DFT results

crystal, symmetry, system, theory, nuclear quadrupole coupling constant CQ of ⁷³Ge [MHz], atomic spin population (Voronoi partitioning) [electrons]
rutile GeO2, P42/mnm, "Cu on Ge's site, charge -2, spin 1/2, about C2h symmetry, nucleus: Ge with 6 O at 1.80 to 1.93 Å, 2.83 Å from the atom with the most spin, mean of 2 alike", DD-PBE0 on HSE06 geometries, -30.3, 0.000